DFT-PBE predicts that tetragonal TaAlPb2O6 in P4/mmm has an E_f of -2.21 eV atom⁻¹.
revPBE predicts that trigonal Ag2Co in P-3m1 (remark: not the ground state; doubtful: it includes the strain energy of another functional's geometry) has an E_f of 0.40 eV atom⁻¹.